Calculations on O-site F adjacent to a vacant O site in baddeleyite (zirconium oxide) (charge 0, spin 1/2, on the O site with 4 Zr at a mean 2.21 Å and the O site with 3 Zr at a mean 2.09 Å, about C1 symmetry, nucleus: Zr with 7 O at 2.04 to 2.29 Å, 5.81 Å from the atom with the most spin) with r2SCAN on HSE06 geometries (remark: hardly checked against measurements for such a metal; much of the isotropic part may be the PAW potential's error; the isotropic part is numerically unsure by about 3 MHz; the orbital term is left out, and may be large; the isotropic part lacks core polarization; in a test radical the isotropic part was over 25% off the all-electron value) yield an isotropic ⁹¹Zr hyperfine coupling a of -8.14 MHz.